Within DFT-r2SCAN, NASICON-type Ti₄Sn(PO₄)₆ is found to have a shear modulus of 55.2 GPa, a Young's modulus of 131 GPa, a Poisson ratio of 0.19, a density of 3.21 g/cm³, a hydrostatic bulk modulus of 64.5 GPa and a universal anisotropy index of 0.67.
BaHfRuO6 [P312] was studied in DFT-r2SCAN, where its shear modulus equals 27.9 GPa, its Young's modulus equals 75.7 GPa, its Poisson ratio equals 0.36, its density equals 6.04 g/cm³, its hydrostatic bulk modulus equals 78.5 GPa and its universal anisotropy index equals 2.7.
Within DFT-r2SCAN, TaMnNiPt [Pmmm, no. 47] is found to have a shear modulus of 115 GPa, a Young's modulus of 293 GPa, a Poisson ratio of 0.27, a density of 14.7 g/cm³, a hydrostatic bulk modulus of 212 GPa and a universal anisotropy index of 0.66.
BiCu₃O₄ [Pm-3n, no. 223] was studied in DFT-r2SCAN, where its shear modulus equals 49.2 GPa, its Young's modulus equals 135 GPa, its Poisson ratio equals 0.37, its density equals 8.32 g/cm³, its hydrostatic bulk modulus equals 171 GPa and its universal anisotropy index equals 0.42.
Hf₄C₂BiS [P-6m2, no. 187] was studied in DFT-r2SCAN, where its shear modulus equals 85.7 GPa, its Young's modulus equals 217 GPa, its Poisson ratio equals 0.26, its density equals 12.3 g/cm³, its hydrostatic bulk modulus equals 153 GPa and its universal anisotropy index equals 0.09.
Within DFT-r2SCAN, YMgPt₄Si₂ [Amm2, no. 38] is found to have a shear modulus of 57.3 GPa, a Young's modulus of 154 GPa, a Poisson ratio of 0.34, a density of 11.9 g/cm³, a hydrostatic bulk modulus of 157 GPa and a universal anisotropy index of 1.2.
YCuGa₄ [Cmcm, no. 63] was studied in DFT-r2SCAN, where its shear modulus equals 34.3 GPa, its Young's modulus equals 90.7 GPa, its Poisson ratio equals 0.32, its density equals 6.86 g/cm³, its hydrostatic bulk modulus equals 86.1 GPa and its universal anisotropy index equals 1.0.
B2 ZrRu was studied in DFT-r2SCAN, where its shear modulus equals 88.6 GPa, its Young's modulus equals 231 GPa, its Poisson ratio equals 0.30, its density equals 9.22 g/cm³, its hydrostatic bulk modulus equals 193 GPa and its universal anisotropy index equals 0.45.
Within DFT-r2SCAN, Fe₃SnGe [R-3m, no. 166] is found to have a shear modulus of 50.8 GPa, a Young's modulus of 129 GPa, a Poisson ratio of 0.27, a density of 7.79 g/cm³, a hydrostatic bulk modulus of 92.9 GPa and a universal anisotropy index of 1.3.
Within DFT-r2SCAN, NdPtAl [Pnma, no. 62] is found to have a shear modulus of 30.8 GPa, a Young's modulus of 84.5 GPa, a Poisson ratio of 0.37, a density of 9.69 g/cm³, a hydrostatic bulk modulus of 109 GPa and a universal anisotropy index of 0.71.
Within DFT-r2SCAN, LaZn₃Al [I4mm, no. 107] is found to have a shear modulus of 45.9 GPa, a Young's modulus of 115 GPa, a Poisson ratio of 0.25, a density of 6.09 g/cm³, a hydrostatic bulk modulus of 76.0 GPa and a universal anisotropy index of 0.34.
Sc8C3ON3 [R-3m] was studied in DFT-r2SCAN, where its shear modulus equals 115 GPa, its Young's modulus equals 282 GPa, its Poisson ratio equals 0.23, its density equals 3.95 g/cm³, its hydrostatic bulk modulus equals 171 GPa and its universal anisotropy index equals 0.03.
Within DFT-r2SCAN, BaRh2Ga5 [Immm] is found to have a shear modulus of 33.6 GPa, a Young's modulus of 80.8 GPa, a Poisson ratio of 0.20, a density of 7.26 g/cm³, a hydrostatic bulk modulus of 41.6 GPa and a universal anisotropy index of 0.52.
Within DFT-r2SCAN, V₆MnIn [Pm-3, no. 200] is found to have a shear modulus of 86.2 GPa, a Young's modulus of 218 GPa, a Poisson ratio of 0.27, a density of 6.99 g/cm³, a hydrostatic bulk modulus of 156 GPa and a universal anisotropy index of 0.16.
Co₃Ni [P-6m2, no. 187] was studied in DFT-r2SCAN, where its shear modulus equals 110 GPa, its Young's modulus equals 283 GPa, its Poisson ratio equals 0.29, its density equals 9.21 g/cm³, its hydrostatic bulk modulus equals 226 GPa and its universal anisotropy index equals 0.14.
Rb₂CoAgH₆ [P-3m1, no. 164] was studied in DFT-r2SCAN, where its shear modulus equals 12.3 GPa, its Young's modulus equals 31.6 GPa, its Poisson ratio equals 0.28, its density equals 3.77 g/cm³, its hydrostatic bulk modulus equals 22.3 GPa and its universal anisotropy index equals 5.5.
Within r2SCAN+rVV10, BaLaBi₂S₆ [P2₁/c, no. 14] is found to have a shear modulus of 28.1 GPa, a Young's modulus of 71.8 GPa, a Poisson ratio of 0.28, a density of 5.76 g/cm³, a hydrostatic bulk modulus of 53.5 GPa and a universal anisotropy index of 0.38.
Within DFT-r2SCAN, TmNiAl₄ [Cmcm, no. 63] is found to have a shear modulus of 66.8 GPa, a Young's modulus of 165 GPa, a Poisson ratio of 0.24, a density of 5.57 g/cm³, a hydrostatic bulk modulus of 104 GPa and a universal anisotropy index of 0.40.
La₄Sb₃Te [I4/mmm, no. 139] was studied in r2SCAN+rVV10, where its shear modulus equals 33.6 GPa, its Young's modulus equals 84.7 GPa, its Poisson ratio equals 0.26, its density equals 6.31 g/cm³, its hydrostatic bulk modulus equals 59.0 GPa and its universal anisotropy index equals 1.8.
AgSb₂F₁₂ [P-1, no. 2] was studied in r2SCAN+rVV10, where its shear modulus equals 10.5 GPa, its Young's modulus equals 27.6 GPa, its Poisson ratio equals 0.31, its density equals 4.69 g/cm³, its hydrostatic bulk modulus equals 23.4 GPa and its universal anisotropy index equals 2.1.
Within r2SCAN+rVV10, K2Sn2Se5 [C2/c] is found to have a shear modulus of 13.0 GPa, a Young's modulus of 33.5 GPa, a Poisson ratio of 0.28, a density of 4.42 g/cm³, a hydrostatic bulk modulus of 24.7 GPa and a universal anisotropy index of 0.73.
GaAlAsP [R3m, no. 160] was studied in DFT-r2SCAN, where its shear modulus equals 50.0 GPa, its Young's modulus equals 124 GPa, its Poisson ratio equals 0.24, its density equals 3.90 g/cm³, its hydrostatic bulk modulus equals 80.6 GPa and its universal anisotropy index equals 0.45.
Y2Zr2O5S2 [I4/mmm] was studied in DFT-r2SCAN, where its shear modulus equals 53.4 GPa, its Young's modulus equals 142 GPa, its Poisson ratio equals 0.33, its density equals 4.57 g/cm³, its hydrostatic bulk modulus equals 138 GPa and its universal anisotropy index equals 0.91.
Within DFT-r2SCAN, WRuB [Pnma, no. 62] is found to have a shear modulus of 172 GPa, a Young's modulus of 439 GPa, a Poisson ratio of 0.28, a density of 14 g/cm³, a hydrostatic bulk modulus of 330 GPa and a universal anisotropy index of 0.27.